DFT results

crystal & symmetry & functional & electron band mass [mₑ] \\
\hline
orthorhombic YGaSe$_{3}$ & Cmc2$_{1}$, #36 & r2SCAN & 0.43 \\
orthorhombic InCl & Cmcm, #63 & HSE06 with spin-orbit coupling where it matters & 0.28 \\
ZrGeTe3Se & Pmn21 & r2SCAN+rVV10 & 0.70 \\
tetragonal Cd$_{3}$Se$_{2}$Br$_{2}$ & P$\bar{4}$m2, #115 & r2SCAN+rVV10 & 0.20 \\
orthorhombic Ga$_{3}$SbSe$_{2}$Br$_{2}$ & Imm2, #44 & r2SCAN & 0.31 \\
sulvanite-type Cu$_{3}$TaS$_{4}$ & - & r2SCAN & 1.26 \\
tetragonal Rb$_{2}$HgO$_{2}$ & I4/mmm, #139 & r2SCAN & 1.08 \\
rhombohedral SrPb$_{3}$GeSe$_{5}$ & R3m, #160 & r2SCAN+rVV10 & 0.28 \\
In3AsSe3 & Cm & r2SCAN+rVV10 & 0.13 \\
tetragonal InSn$_{2}$ICl$_{4}$ & I4/mcm, #140 & r2SCAN & 0.30 \\
double perovskite Ba$_{2}$CdTeO$_{6}$ & - & r2SCAN & 0.26 \\
tetragonal KAg$_{2}$SbS$_{4}$ & I$\bar{4}$2m, #121 & r2SCAN+rVV10 & 0.28 \\